Calculated properties

Cs3Ba6Ge2Cl7 (P-31m) by r2SCAN → net moment 0.00 μB/atom
Fe2AuF3 (C2) by r2SCAN → calculated band gap 0.10 eV
Cs2NaAu3Bi2 (R3m) by r²SCAN+rVV10 → net moment 0.00 μB/atom
CuPd2VS4 (P-42m) by r2SCAN → energy of formation -0.59 eV/atom
Ag2BaGeSe4 (I222) by r²SCAN+rVV10 → shear modulus 16 GPa, Young's modulus 43 GPa
KTaF6 (potassium hexafluorotantalate) (P42/mcm) by r²SCAN+rVV10 → energy of formation -3.53 eV/atom
U3Ni3Sb4 (I-43d) by PBE → calculated band gap 0.00 eV; vs measured: band gap 0.27 eV (Y3Au3Sb4 type, polycrystal, thermal gap from exp(Eg/2kT) fit above about 230 K, resistivity and Hall effect)
RbPd2Br5 (C2/c) by HSE06 → calculated band gap 1.62 eV